| formula | system | functional | remark | increase in s-electron count within the atomic sphere relative to the same atom without the defect |
|---|---|---|---|---|
| amorphous InGaZnO4 (cooled at 3 K/ps) | Zn atom (with a share of the trapped electrons; neighbours O at 1.98, 2.01 and 2.08 Å; nearest metal Ga at 2.50 Å; 1.42 Å from the defect) at an O vacancy holding one H (charge -1; as H on metal; the missing O was bonded to 2 Ga and 1 Zn; nearest metals Zn at 1.4 Å, Ga at 1.4 Å, Ga at 2.0 Å, Zn at 3.4 Å and Zn at 3.7 Å) | r2SCAN | a learned potential made the glass; it may ionize in a larger cell; metals trap two of the electrons, and in HSE06 such forms are almost never as stable as charge +1 | 0.05 |